Simulation summary

Within DFT (PBEsol), Nd/Al co-doped SrTiO3 perovskite (6 Nd replacing Sr and 6 Al replacing Ti per 8 f.u.) (single quasirandom configuration, fully relaxed at zero pressure) (remark: not checked against measurements) is found to have an energy relative to 0.25 perovskite SrTiO3 + 0.75 perovskite NdAlO3 of 59.3 meV per formula unit.